Simulation summary

[r²SCAN] FeNiSi [Pnma]: largest atomic moment = 2.32 μB, magnetisation = 0.00 T, size of the spin polarisation at Fermi level = 0.00 %, lead of parallel spins over the best other order = -17 meV per magnetic atom
[r²SCAN] Mg4TiN4 [#2] (remark: the crystal is unstable): energy given off on taking up O2 = 9.02 eV per molecule
[r²SCAN] W3C2 [#62]: formation energy = 0.1 eV per atom
[r²SCAN] Mn2CuGa [#139]: net magnetic moment = 0.0 μB per atom
[r²SCAN] MgMoCo [Pm]: density = 6.04 g/cm³, energy above competing phases = 85 meV/atom, cohesive energy = 3.94 eV/atom, states at Fermi level = 0.57 per eV per atom
[r²SCAN] GeTcO4 [#14]: largest atomic moment = 1.27 μB, magnetisation = 0.00 T, lead of parallel spins over the best other order = -209 meV per magnetic atom
[r²SCAN] HfSnF6 [#148], (11-26) facet (remark: perhaps lowered by a distortion): surface energy = 0.1 J/m²
[r²SCAN] CaAlO2 [#14]: formation energy = -2.9 eV per atom
[r²SCAN] Mg3NbFeCo [#216]: net magnetic moment = 0.2 μB per atom
[r²SCAN] Gd2TaO5 [#14]: net magnetic moment = 0.0 μB per atom
[r²SCAN] BeMnF6 [#5]: bulk modulus = 33 GPa
[HSEsol] NaBaP [#194]: calculated least direct gap = 1.42 eV, calculated band gap with spin-orbit coupling = 1.19 eV, density = 3.84 g/cm³, energy above competing phases = 60 meV/atom
[r²SCAN] MoCrAl2Ge2 [C2]: shear modulus = 100 GPa, Young's modulus = 241 GPa
[r²SCAN] Fe3CuAl4 [#139]: largest atomic moment = 2.14 μB, magnetisation = 0.23 T, size of the spin polarisation at Fermi level = 22 %, lead of parallel spins over the best other order = -158.4 meV per magnetic atom
[r2SCAN+rVV10] Bi2PdHfSe6 [#12]: volume = 27 Å³ per atom
[r2SCAN+U] BiMnO3 [#14]: largest atomic moment = 3.99 μB, magnetisation = 0.76 T, lead of parallel spins over the best other order = 16 meV per magnetic atom [experimental value: BiMnO3 (monoclinic perovskite, C2): ordered moment = 3.2 μB (for Mn, 20 K, neutron powder diffraction); BiMnO3 (phase not stated): saturation moment per atom = 0.72 μB (bulk, low temperature, per perovskite unit cell)]
[r²SCAN] CuGaMoO5 [#29]: formation energy = -1.8 eV per atom
[r²SCAN] Fe4Ni2Pt [#123]: formation energy = -0.2 eV per atom
[r2SCAN+rVV10] Ca2ScAsS2 [I4/mmm]: volume = 22 Å³ per atom
[r²SCAN] Bi2SnO6 [#33]: formation energy = -1.3 eV per atom
[r2SCAN+rVV10] BiMoO3 [#1]: volume = 15 Å³ per atom
[r2SCAN+rVV10] AgZn3ScSe5 [#156]: density = 5.71 g/cm³, energy above competing phases = 87 meV/atom, cohesive energy = 3.52 eV/atom
[r2SCAN+D4] ordered LiHg0.5Cd0.5Bi [#11]: bulk modulus = 29 GPa
[r²SCAN] CaRu2Si [#51] (remark: the magnetic order is undecided): net magnetic moment = 0.4 μB per atom